{"formula": "ZnCaRbBr5", "sg": "C2/c, No. 15", "xc": "r²SCAN+rVV10", "calculated band gap [eV]": 4.4}